| compound | symmetry | system | theory | remark | principal ¹¹⁵In hyperfine value (smallest in size) [MHz] | principal ¹¹⁵In hyperfine value (middle in size) [MHz] | principal ¹¹⁵In hyperfine value (largest in size) [MHz] |
|---|---|---|---|---|---|---|---|
| cubic indium monophosphide | F-43m | vacancy-hydrogen pair (v_{In}–H_{i}), charge -1, spin 1/2, about Cs symmetry, nucleus: In with 4 P at 2.55 to 2.57 Å, 2.56 Å from the atom with the most spin | HSE | the isotropic part lacks core polarization | -100 | -101 | -105 |
| c-indium sesquioxide | - | fluorine-zinc pair (F_{O}–Zn_{In}), charge +1, spin 1/2, on the In site with 6 O at a mean 2.19 Å, about C1 symmetry, nucleus: In with 6 O at 2.17 to 2.22 Å, 2.22 Å from the atom with the most spin | HSE | the isotropic part lacks core polarization | -73.2 | -74.3 | -75.4 |
| rutile SnO2 | P42/mnm | In on Sn's site next to interstitial H, charge +1, spin 1/2, about C1 symmetry, nucleus: In with 6 O at 2.06 to 2.31 Å, part of the defect, 2.3 Å from the atom with the most spin | HSE | the isotropic part lacks core polarization | -44.4 | -46.3 | -50.6 |
| indium gallium zinc oxide | P2/m | hafnium-zinc pair (Hf_{In}–Zn_{Ga}), Ga and Zn ordered in rows, charge +1, spin 1/2, on the In site with 6 O at a mean 2.19 Å, about Cs symmetry, nucleus: In with 6 O at 2.15 to 2.25 Å, 3.14 Å from the atom with the most spin | HSE | the isotropic part lacks core polarization | -12.3 | -12.4 | -13.6 |